Calculations on Li on Ga's site next to N on O's site in beta-Ga2O3 (C2/m) (charge 0, spin 1/2, on the O site with 3 Ga at a mean 1.91 Å and the Ga site with 6 O at a mean 2.00 Å, about C1 symmetry, nucleus: N with 1 O at 1.36 Å and 2 Ga at 1.94 to 2.11 Å, part of the defect and with the most spin) with HSE06 hybrid DFT yield an integrated p spin density inside the atomic PAW sphere of 0.493 electrons.
Calculations on an O atom (bonded to 1 Ga and 3 Zn; 2.87 Å from the defect) at interstitial H (charge -1; as a hydroxyl; nearest metals Ga at 2.4 Å, Zn at 2.5 Å, In at 2.6 Å, Zn at 2.8 Å and Zn at 2.8 Å) in amorphous phase of In-Ga-Zn-O with 1:3:2 cation stoichiometry with r2SCAN meta-GGA (remark: such values missed their lab check; a learned potential made the glass; metals trap two of the electrons, and in HSE06 such forms are almost never as stable as charge +1) yield a ¹⁷O NMR quadrupolar coupling parameter C_Q of 2.30 MHz and a quadrupolar asymmetry parameter η_Q of 0.78.
With optB88-vdW//rev-vdW-DF2, we obtain for OH adsorbed on Rh(111) precovered with 1.9 (Cp) per nm² (1.57 nm² cell) (remark: the same calculation in rev-vdW-DF2 missed its lab check on clean surfaces) an energy of formation from H₂O(g) and H₂(g) of -0.07 eV.
With DFT (PBEsol), we obtain for S-doped Σ7 (0001) twist grain boundary in hcp Ru (one solute atom per 1.33 nm²) (remark: the same calculation in r2SCAN missed its lab check) a segregation energy at the most stable site, relative to a substitutional site in bulk Ru (negative = favorable segregation) of -1.46 eV.
With DFT (PBEsol), we obtain for the band of the O-H stretch of hydrogen-bonded OH bonded to Si (one mode per cell) at the reacting site after the step O-HfCl3* + H2S → O-HfCl2(SH)* + HCl (earlier: HfCl4 binds at O-H and loses Cl as HCl) on OH-terminated α-cristobalite SiO₂(101) with 4.9 single Si-OH groups per nm² (1.6 nm² cell) (remark: not checked against measurements; the product may have lower forms) an infrared intensity I_⊥ (per cell, field perpendicular to the surface plane) of 260 km/mol.
With r2SCAN+rVV10, we obtain for the reaction O-H* + TiBr4 → O-TiBr3* + HBr (first ligand exchange) on (0001) surface of α-Al₂O₃, hydroxylated with 15.3 bridging OH per nm² (1.37 nm² cell) an outward dipole of the supercell after the reaction and removal of any gaseous by-product, minus that of the pre-reaction surface of -1.24 e Å.
With RPBE on r2SCAN geometries, we obtain for an extra Ti atom in amorphous TiB2 (relaxed from the largest voids, mean over sites) (remark: not checked against measurements; a learned potential made the glass; the glass settled further at some sites) an insertion energy relative to bulk Ti of -1.43 eV.
With DFT (PBEsol), we obtain for the band of the antisymmetric C-H stretch of CH2 bonded to C and N (3 modes per cell) at the reacting site after the step Si-H* + Hf(NEt2)4 → Si-Hf(NEt2)3* + HNEt2 on Si(100)-(2×1), with one H on each dimer atom (1.2 nm² cell) (remark: the product may have lower forms) an average bond length for the stretching mode of 1.113 Å.
Calculations on an ordered monolayer of the thiol C6HF5S (R-SH → RS* + ½ H2, R = pentafluorophenyl) on adsorbate-free Ni(111) surface with BEEF-vdW on rev-vdW-DF2 geometries (remark: not checked against measurements; a small difference, which magnifies errors; at one density or more, a lower structure may have been missed) yield an incremental reaction energy per added molecule (2.75 → 3.21 nm⁻², negative if exothermic) of -2.5 eV.
With ωB97M-V//ωB97X-D3(BJ), we obtain for the gas-phase dissociation As(NH2)(NHtBu)2 → As(NH2)(NHtBu) + NHtBu (remark: not checked against measurements) a bond cleavage energy at 0 K of 2.77 eV.
With optB88-vdW//rev-vdW-DF2, we obtain for the reaction Al(CH3CH(CH2)CH3)3(g) + 3 Cu(P(CH3)3)Cp(g) → Cu3Al(s) + 3 CpH(g) + 3 CH3C(CH2)CH3(g) + 3 P(CH3)3(g) (remark: this method missed its lab check, putting depositions too far uphill) a reaction energy from total electronic energies of 0.35 eV, a Gibbs free energy change at 200 °C for gaseous reactants and products each at 1 bar of -3.44 eV, a Gibbs free energy change at 300 °C for gaseous reactants and products each at 1 bar of -4.14 eV and a Gibbs free energy change at 400 °C for gaseous reactants and products each at 1 bar of -4.84 eV.
With DD-r2SCAN, we obtain for Zn_Ga–Ga_As in GaAs (in its lowest form at each charge) (remark: the spin is unsure) an ε(+/0) − E_v of 0.08 eV, a pressure dependence of the (+1/0) level above E_V, d(E_T − E_V)/dP of -10 meV/GPa and a pressure coefficient of the depth of the (+1/0) charge transition level below the conduction band edge of 124 meV/GPa.
With r2SCAN-D4//ωB97X-D3(BJ), we obtain for the gas-phase dissociative ionization e⁻ + Hf(OMe)3(OSiMe3) → Hf(OMe)2(OSiMe3) + OCH3⁺ (rearranged) + 2 e⁻ (remark: not checked against measurements) a minimum energy thermochemically required for the reaction at 0 K of 12.34 eV.
With r2SCAN+rVV10 with HSE06 band edges, we obtain for interstitial O in 2H-MoTe2 (P63/mmc) (in the growth that favours it most, with chemical potentials relative to the elements of -2.78 eV for O) (remark: a lower state may be missing; the defect may not keep this charge in a larger cell; not checked against measurements) an energy of formation for net charge -2 with the electron chemical potential at the VBM of 4.81 eV.
Calculations on Si3H8 adsorbed on Si-terminated MnP-type RhSi(011) (axes b < a < c) precovered with 4.4 PF3 per nm² (1.58 nm² cell) with rev-vdW-DF2 (remark: this method missed its lab check on clean surfaces; it may split as it lands) yield an E_ad (negative = bound) of -0.39 eV.
Calculations on Sn_Hf–Mg_Hf in monoclinic HfO₂ (P2₁/c, no. 14) (in its lowest form at each charge) with DD-r2SCAN (remark: not checked against measurements) yield a minimum principal component of the elastic dipole tensor, charge state -2, Fermi level at the valence band maximum (positive for expansion) of -5.8 eV, an intermediate principal component of the defect elastic dipole in charge state -2, Fermi energy at the valence-band maximum, positive for a defect that expands the host of 2.3 eV and a largest principal value of the elastic dipole tensor in charge state -2 with the Fermi level at the VBM (positive for lattice expansion) of 9.2 eV.
Calculations on the reaction Ir(EtCp)(cod)* + O* → Ir(cyclo[CCH2CH2CHCHCH2CH2CH])(EtCp)* + OH* on Ir(111) (cod: 1,5-cyclooctadiene) with harmonic transition-state theory on r2SCAN+rVV10//rev-vdW-DF2 (remark: the same calculation in rev-vdW-DF2 missed its lab check on barriers; an adsorbate's ring lies on the surface, and has nearly left its metal; a lower path, on which other bonds change too, may exist) yield a log10 of the reverse reaction rate per site in s⁻¹ at unit coverages and 300 °C of -16.8.
Calculations on an N atom (bonded to 3 Ga at 1.84 to 1.85 Å; 0.0 Å from the defect's centre; 1.0 Å into the Al0.25Ga0.75N from the interface at the N face (000-1) of Al0.25Ga0.75N) at an N dangling bond (backed by three Ga) (charge -1; 1.0 Å into the Al0.25Ga0.75N from the interface at the N face (000-1) of Al0.25Ga0.75N) in a stack of Si₃N₄/Al₀.₂₅Ga₀.₇₅N (polar faces) with PBEsol ΔSCF on HSE06 geometries (remark: atoms' shifts narrowly missed their lab check; one small model of the interface) yield a defect-induced shift in the N 1s binding energy of the same atom of -2.22 eV, a N 1s core-level shift in the initial-state approximation, with respect to the same atom in the absence of the defect of -1.83 eV and a screening part of the defect-induced N 1s core-level shift (same atom, with vs. without the defect) of -0.39 eV.
Calculations on the second transition state in the aqueous cleavage of the Si-O bond of Si(OSiH3)(OH)2-OH (a cluster model of SiO2) by water (3 further explicit waters, in pure water, associative path; at this point: 2 H transfers) with B3LYP-D4/C-PCM yield a d(Si–O) for the bond to the leaving group of 1.700 Å and an imaginary frequency magnitude of 658 cm^-1.
With PBEsol on r2SCAN geometries, we obtain for diffusion of interstitial Pt in MoC (P6̄m2, no. 187) (remark: not checked against measurements) a barrier to migration parallel to the (001) plane of 1.77 eV, a migration barrier in all three dimensions of 3.45 eV, a solution energy at the highest saddle point, relative to bulk Pt of 11.50 eV, an energy of the true interstitial relative to the lowest-energy configuration, in which it occupies a host site of 1.41 eV and an E_m for the direct interstitial mechanism, solute never residing on a host site of 2.36 eV.
Calculations on one sulfur atom incorporated on the silicon sublattice of ScSi at 5.4 Å below the scandium-terminated (010) face (axes c < a < b) with RPBE on rescaled rev-vdW-DF2 geometries (remark: the same calculation in rev-vdW-DF2 missed its lab check on pure metals; run without spin, though it may be magnetic) yield an E_sub (S from H₂S(g) − H₂(g), Si to Si(s)) of 0.05 eV.
With binary-encounter-Bethe (BEB) theory on G0W0 levels//ωB97X-D3(BJ), we obtain for gaseous CF2CFCF2 (name: pentafluoroallyl radical) (remark: not checked against measurements) an energy of the electron-impact ionisation cross-section maximum of 110 eV.
With binary-encounter-Bethe (BEB) theory on G0W0 levels//ωB97X-D3(BJ), we obtain for gaseous TiF2(OH) (name: difluoro(hydroxo)titanium) (remark: not checked against measurements) a total cross section for ionization by electron impact at 70 eV of 7.52 Å², a total cross section for ionization by electron impact at 100 eV of 7.91 Å², a total cross section for ionization by electron impact at 200 eV of 7.09 Å², a total cross section for ionization by electron impact at 500 eV of 4.61 Å² and a total cross section for ionization by electron impact at 1000 eV of 2.91 Å².
Calculations on interstitial K in ceria (CeO2) (Fm-3m) (with the pure elements as reservoirs) with r2SCAN with HSE06 band edges (remark: a lower state may be missing; not checked against measurements) yield a defect formation energy with E_F halfway between the VBM and CBM of 1.90 eV and a preferred defect charge q with the electron chemical potential at mid-gap of 1 e.
Calculations on the aqueous conversion of [Ge(C2H4O2)(OH)(H2O)]⁺ (distorted trigonal pyramidal, singlet, ligand bound by 1 carboxyl O, protonated at carboxyl O) to [Ge(C2H3O2)(H2O)2]⁺ (trigonal pyramidal, singlet, ligand bound by 1 carboxyl O) (balanced by liquid water; ligand, in any protonation state: acetate) with ωB97M-V/SMD//B3LYP-D4 with no outer waters (remark: not checked against measurements) yield a standard Gibbs free energy change at 25 °C of 10.6 kJ/mol.
Calculations on a bilayer of PtSSe (Se-Pt-S from the bottom) on PtSSe (S-Pt-Se from the bottom) in AbC AbC stacking (sites lettered from the bottom, anions in capitals) with rev-vdW-DF2 (remark: not checked against measurements) yield a rigid-layer shear (C) mode frequency of 21.1 cm^-1 and a wavenumber of the rigid-layer breathing mode of 22.7 cm^-1.
With r2SCAN on HSE06 geometries, we obtain for Al on Zr's site next to Ta on Hf's site in HfZrO4 (Pc) (polar orthorhombic phase, Hf and Zr in alternate (001) planes, charge +1, spin 1/2, about C1 symmetry, nucleus: O with 1 Ta at 2.04 Å and 2 Zr at 2.04 to 2.33 Å, 2.67 Å from the atom with the most spin) (remark: a lower, rearranged state exists) a ¹⁷O C_Q of 2.17 MHz and an integrated spin magnetization in the atom's Voronoi volume of 0.062 electrons.
Calculations on gaseous TePh2 (name: diphenyltellurium) with ωB97X-D3(BJ) yield a Hirshfeld charge on Te of 0.11 e and a Hirshfeld charge on each phenyl ligand of -0.05 e.
With r2SCAN meta-GGA, we obtain for an In atom (bonded to 4 O; to 5 O without the defect; 2.52 Å from the defect) at an O vacancy (charge +2; the missing O was bonded to 1 In and 3 Zn; nearest metals Zn at 1.9 Å, Zn at 2.3 Å, Zn at 2.4 Å, In at 2.5 Å and In at 3.3 Å) in a-InZnO (In:Zn = 2:1) (remark: not checked against measurements; a learned potential made the glass; without the cell's charged background, about 0.2 eV higher per unit of positive charge; with the core hole its sign may differ) an initial-state indium 1s core-electron binding energy minus its mean value in the film without defects of 0.40 eV and an In 1s binding energy shift without final-state effects, relative to the same atom in the absence of the defect of 0.27 eV.
With PBE0-D3(BJ)/SMD//B3LYP-D4 with no outer waters and a literature proton hydration energy, we obtain for the aqueous acid–base equilibrium [Hf(C₂O₄)₂(H₂O)₄] ⇌ [Hf(C₂O₄)₂(OH)(H₂O)₂]⁻ + H⁺ + H₂O (ligand, in any protonation state: oxalate) (remark: the same calculation in ωB97M-V/SMD missed its lab check; the method's mean absolute error on like measurements is 4.1 log units) an acid dissociation exponent at 25 °C of -1.8.
With one-shot HSE06 on r2SCAN+rVV10 orbitals and geometries, we obtain for a free-standing (100) film of 6 cation layers cut from rutile (P42/mnm) TiO2 (2×2 cell, with 5 HF taken up on each face per 54 Å² cell) (remark: this method missed its lab check; some molecules are loosely bound and turn easily; sensitive to the arrangement of H; the k-mesh can miss a band edge) an ionisation energy from the bulk band edge (mean of both faces) of 7.86 eV.
Calculations on Ni substituting for one Al atom at a depth of 2.9 Å in Al-terminated NiAl(100) with RPBE on rescaled rev-vdW-DF2 geometries (remark: the same calculation in rev-vdW-DF2 missed its lab check on pure metals; the clean slab may be magnetic) yield a formation energy of substitutional Ni with respect to elemental solid Al and ferromagnetic bulk Ni of 0.74 eV.